Computed values

Task: estimate the r2SCAN meta-GGA result for a S interstitial defect (S(i)) in hexagonal Hf2InN [P63/mmc].
Answer: difference in total cell magnetic moment (with minus without one interstitial S atom) 0.00 μB

Q: What does r2SCAN meta-GGA give for interstitial S in Ca4Pd3Cu [Pmm2]?
A: The difference in total cell magnetic moment (with minus without one interstitial S atom) is 0.00 μB.

Q: What does r2SCAN meta-GGA give for a S interstitial defect (S(i)) in orthorhombic Ti3GaC [Cmcm]?
A: The difference in total cell magnetic moment (with minus without one interstitial S atom) is 0.00 μB.

Task: estimate the r2SCAN meta-GGA result for a S interstitial defect (S(i)) in cubic ScZr3N4 [Pm-3m].
Answer: difference in total cell magnetic moment (with minus without one interstitial S atom) 0.00 μB

Task: estimate the r2SCAN meta-GGA result for a S interstitial defect (S(i)) in orthorhombic Zr3RuO [Cmcm].
Answer: difference in total cell magnetic moment (with minus without one interstitial S atom) 0.00 μB

Task: estimate the r2SCAN meta-GGA result for interstitial S in HfZr5N5 [C2/m].
Answer: difference in total cell magnetic moment (with minus without one interstitial S atom) 0.00 μB

Q: What does r2SCAN meta-GGA give for a S interstitial defect (S(i)) in hexagonal Hf2GeN [P63/mmc]?
A: The difference in total cell magnetic moment (with minus without one interstitial S atom) is 0.00 μB.

Task: estimate the r2SCAN meta-GGA result for a S interstitial defect (S(i)) in monoclinic Sc5TaN6 [C2/m].
Answer: difference in total cell magnetic moment (with minus without one interstitial S atom) 0.00 μB

Q: What does r2SCAN meta-GGA give for interstitial S in Zr3GeN2 [P63/mmc]?
A: The difference in total cell magnetic moment (with minus without one interstitial S atom) is 0.00 μB.

Task: estimate the r2SCAN meta-GGA result for a S interstitial defect (S(i)) in hexagonal Sc3InN2 [P63/mmc].
Answer: difference in total cell magnetic moment (with minus without one interstitial S atom) 0.00 μB

Task: estimate the r2SCAN meta-GGA result for a S interstitial defect (S(i)) in orthorhombic Zr3PbO [Cmcm].
Answer: difference in total cell magnetic moment (with minus without one interstitial S atom) 0.00 μB

Q: What does r2SCAN meta-GGA give for a S interstitial defect (S(i)) in hexagonal YHf3N4 [P63/mmc]?
A: The difference in total cell magnetic moment (with minus without one interstitial S atom) is 0.00 μB.

Task: estimate the r2SCAN meta-GGA result for a S interstitial defect (S(i)) in triclinic CoNi7Si8 [P-1].
Answer: difference in total cell magnetic moment (with minus without one interstitial S atom) 0.00 μB

Q: What does r2SCAN meta-GGA give for a S interstitial defect (S(i)) in orthorhombic V3C2 [Cmcm]?
A: The difference in total cell magnetic moment (with minus without one interstitial S atom) is 0.00 μB.

Task: estimate the r2SCAN meta-GGA result for interstitial S in Sc3ZrN3 [I-43m].
Answer: difference in total cell magnetic moment (with minus without one interstitial S atom) 0.00 μB